ZnBr2 in #142, self-localized hole by r2SCAN+rVV10 => trapping energy 0.34 eV, Et − Ev 1.38 eV, strain energy of the distorted lattice 1.04 eV
Cu2ZnIn2S5 in #8, self-localized hole by r2SCAN (remark: no self-trapped carrier was found) => trapping energy 0.00 eV
MgTa2O6 in #60, self-localized hole by r2SCAN => trapping energy 0.69 eV, Et − Ev 1.99 eV, strain energy of the distorted lattice 1.30 eV, activation energy for hopping 0.32 eV
Li4SeO5 in #15, self-localized hole by r2SCAN => trapping energy 0.94 eV, Et − Ev 2.66 eV, strain energy of the distorted lattice 1.72 eV
In2GaF5 in #15, electron trapped by its own lattice distortion by r2SCAN+rVV10 => trapping energy 0.45 eV, level position below the CBM 1.28 eV, strain energy of the distorted lattice 0.83 eV
Hf2TeS6 in #12, self-localized hole by r2SCAN+rVV10 (remark: no self-trapped carrier was found) => trapping energy 0.00 eV
AgCuHgSiS4 in I-4, self-trapped hole by r2SCAN (remark: no self-trapped carrier was found) => trapping energy 0.00 eV
RbSb2Po4 in #2, self-localized hole by r2SCAN+rVV10 (remark: no self-trapped carrier was found) => trapping energy 0.00 eV
tetragonal MgF2, electron trapped by its own lattice distortion by r2SCAN (remark: no self-trapped carrier was found) => trapping energy 0.00 eV
Cu2SiSe3 in #9, self-localized hole by r2SCAN (remark: no self-trapped carrier was found) => trapping energy 0.00 eV
ZnGa2GeN4 in I-42m, self-trapped hole by r2SCAN (remark: no self-trapped carrier was found) => trapping energy 0.00 eV
Ag2CdGeTeSe3 in #8, self-localized hole by r2SCAN+rVV10 (remark: no self-trapped carrier was found) => trapping energy 0.00 eV
AgScS2 in #164, electron trapped by its own lattice distortion by r2SCAN (remark: no self-trapped carrier was found) => trapping energy 0.00 eV
La2TiO5 in Pnma, self-trapped electron by r2SCAN => trapping energy 0.76 eV, level position below the CBM 1.83 eV, strain energy of the distorted lattice 1.07 eV
Y2Se3 in #70, electron trapped by its own lattice distortion by r2SCAN+rVV10 (remark: no self-trapped carrier was found) => trapping energy 0.00 eV
fergusonite YNbO4 in C2/c, self-trapped electron by r2SCAN => trapping energy 0.65 eV, level position below the CBM 1.60 eV, strain energy of the distorted lattice 0.95 eV, activation energy for hopping 0.22 eV
BaP8 in #2, electron trapped by its own lattice distortion by r2SCAN (remark: no self-trapped carrier was found) => trapping energy 0.00 eV
Bi2TeO6 in #14, electron trapped by its own lattice distortion by r2SCAN => trapping energy 0.78 eV, level position below the CBM 2.17 eV, strain energy of the distorted lattice 1.39 eV, activation energy for hopping 0.49 eV
Cd2(SO4)(OH)2 in C2/c, self-trapped hole by r2SCAN => trapping energy 0.66 eV, Et − Ev 2.06 eV, strain energy of the distorted lattice 1.40 eV
WO2Cl2 in #26, electron trapped by its own lattice distortion by r2SCAN+rVV10 => trapping energy 0.12 eV, level position below the CBM 0.69 eV, strain energy of the distorted lattice 0.57 eV
γ-TaON, electron trapped by its own lattice distortion by r2SCAN (remark: no self-trapped carrier was found) => trapping energy 0.00 eV
Mg3ZnSe4 in #215, self-localized hole by r2SCAN+rVV10 (remark: no self-trapped carrier was found) => trapping energy 0.00 eV
Ba3Ti2O7 in #42, electron trapped by its own lattice distortion by r2SCAN => trapping energy 0.24 eV, level position below the CBM 0.99 eV, strain energy of the distorted lattice 0.75 eV
BaLa2O4 in #227, self-localized hole by r2SCAN => trapping energy 0.47 eV, Et − Ev 1.27 eV, strain energy of the distorted lattice 0.80 eV
C10H10N2S6Zn in C2/c, self-trapped hole by r2SCAN+rVV10 => trapping energy 0.18 eV, Et − Ev 0.65 eV, strain energy of the distorted lattice 0.47 eV
BaGe2 in Pnma, self-trapped hole by r2SCAN (remark: no self-trapped carrier was found) => trapping energy 0.00 eV
BaAl2Sb2O7 in R32, self-trapped hole by r2SCAN => trapping energy 0.65 eV, Et − Ev 2.07 eV, strain energy of the distorted lattice 1.42 eV, activation energy for hopping 0.22 eV
NdOCl in P4/nmm, self-trapped electron by r2SCAN (remark: no self-trapped carrier was found) => trapping energy 0.00 eV
SrCaMgSbAs in #36, electron trapped by its own lattice distortion by r2SCAN+rVV10 (remark: no self-trapped carrier was found) => trapping energy 0.00 eV
Sr6Y2Al4O15 in #5, self-localized hole by r2SCAN => trapping energy 1.05 eV, Et − Ev 2.40 eV, strain energy of the distorted lattice 1.35 eV
cristobalite-type BAsO4 in #82, electron trapped by its own lattice distortion by r2SCAN => trapping energy 1.21 eV, level position below the CBM 3.31 eV, strain energy of the distorted lattice 2.10 eV, activation energy for hopping 0.82 eV
GeAsS in Pnna, self-trapped hole by r2SCAN+rVV10 (remark: no self-trapped carrier was found) => trapping energy 0.00 eV